With PBEsol+DMFT, we obtain for TiMnCoSn (F-43m, no. 216) a largest long-lived d-shell local moment in the paramagnetic state of 0.355 Bohr magnetons and a highest instantaneous on-site magnetic moment of the d electrons of 1.887 Bohr magnetons.